Calculated properties

We ran SevenNet-0+D3(BJ) (machine-learned potential) on ordered Sn₀.₅Si₂.₅N₄ in F4̄3m, no. 216 and found that its B_0 is 307 GPa. We ran SevenNet-l3i5 (machine-learned potential) on PtW₈ in I4/mmm, no. 139 and found that its B_0 is 289 GPa.